| crystal | space group | functional | DOS near EF (about ±0.2 eV) [states/eV per atom] | avg. Fermi velocity vF [10⁵ m/s] |
|---|---|---|---|---|
| ZrCu2Cd | Fm-3m | SCAN | 0.316 | 6.050 |